cubic SrNbO$_3$ | DFT-r2SCAN (remark: has imaginary modes; without LO-TO splitting) | highest optical phonon frequency at Γ 607 1/cm
Cu$_2$CdGeTeS$_3$ in Cm | DFT-r2SCAN | c$_v$ at 298 K 0.345 J/g·K
SrCaMgSbAs in Cmc2$_1$ | r2SCAN+rVV10 | r.m.s. amplitude of vibration of strontium parallel to the a axis at 298 K 0.101 Å | rms vibrational amplitude of Sr in the b direction at 298 K 0.105 Å | u$_{rms}$ of Sr along c at 298 K 0.136 Å | r.m.s. amplitude of vibration of calcium parallel to the a axis at 298 K 0.099 Å | rms vibrational amplitude of Ca in the b direction at 298 K 0.122 Å | u$_{rms}$ of Ca along c at 298 K 0.098 Å
Ca4O3F2 in C2/m, at 300 K | DFT-r2SCAN | median mean free path (MFP) of heat-conducting phonons 22 nm | thermal-conductivity-weighted median phonon group velocity 3.4 km s⁻¹ | median phonon scattering time for heat-carrying modes 5.4 ps
RbScCr2O8 in C2/m, electrons | r2SCAN + spin-orbit coupling | S (600 K, doping 1e+18 cm⁻³) -696 μV/K | S (600 K, doping 1e+19 cm⁻³) -498 μV/K | S (600 K, doping 1e+20 cm⁻³) -305 μV/K | S (600 K, doping 1e+21 cm⁻³) -141 μV/K
NaI·2H$_2$O in P$\bar{1}$ | DFT-HSE06 | clamped-ion dielectric permittivity ε(∞) 2.53 | refractive index (RI) 1.59 | optical anisotropy Δn 0.032 | below-gap reflectance 0.052 | electronic polarizability 9.52 Å³ per formula unit
strontium zinc oxide in Pnma, positive charge carriers (holes) | r2SCAN + spin-orbit coupling | maximum S²σ/τ at room temperature 18 ×10¹⁰ W/(m K² s) | maximum S²σ/τ at 600 K 35 ×10¹⁰ W/(m K² s) | maximum S²σ/τ at 900 K 50 ×10¹⁰ W/(m K² s)
KAuTe in P63/mmc | r2SCAN + spin-orbit coupling (remark: The undoped crystal's own electrons and holes change the coefficient by 10 μV/K or more up to 10²⁰ per cm³ at 300 K, up to 10²⁰ at 600 K and up to 10²⁰ at 900 K, and the second set's often at heavier doping and lower temperature too. Those values, of which some even have their sign reversed, hang on the overlap, and on giving electrons and holes the same relaxation time. r2SCAN can close a real gap) | intrinsic S at room temperature -51 μV/K | intrinsic S at 600 K -64 μV/K | intrinsic S at 900 K -60 μV/K